Calculated properties

LAK on r²SCAN geometries gives an In atom (bonded to 5 O; 3.57 Å from the defect) at an O vacancy holding one H (charge +1; as H on metal; the missing O was bonded to 2 In and 2 Zn; nearest metals In at 2.2 Å, Zn at 2.3 Å, Zn at 3.2 Å, In at 3.3 Å and Ga at 3.5 Å) in low-density amorphous InGaZnO4 (5.24 g/cm³) (remark: such values missed their lab check, which had only other elements; a learned potential made the glass; includes a lasting rearrangement of the glass; the sign means little, as η is near 1) a quadrupole coupling C_Q of ¹¹⁵In of 230 MHz.